DFT results

SevenNet-l3i5 (machine-learned potential) predicts that Cs2TeBr3I3 (R3m) has a formation energy of -1.07 eV per atom.
DFT (PBE) predicts that antifluorite Li2S (Fm-3m) (+1.2% (110) biaxial strain) has a density of 1.616 g/cm³, a mean distance to the nearest neighbour of 2.473 Å, a shortest distance from Li to its first shell of neighbours of 2.473 Å, a longest distance from Li to its first shell of neighbours of 2.496 Å and a strain normal to the (110) plane of -0.517 %. In the lab, unstrained Li2S (Fm-3m) shows a density of 1.64 g/cm³.
DFT (PBE) gives TiSi2 (Fm-3m) a density of states within about 0.2 eV of the Fermi level of 1.063 states/eV per atom, a mean Fermi velocity of 3.720 10⁵ m/s, a spin polarisation near the Fermi level of 15.75 % and a largest spin moment on one atom of 0.229 μB.
DFT (PBEsol) predicts that ScNbO4 (P21) has a mean distance from the Sc site to its 7 nearest neighbours of 2.154 Å.